{"formula": "ordered ScMg₀.₅Zn₁.₅ (10-10)", "sg": "P-3m1, no. 164", "case": "a half-occupied layer of MgZn termination above ScZn", "xc": "r2SCAN", "half the trace of the surface stress tensor (tensile positive) [N/m]": 1.1}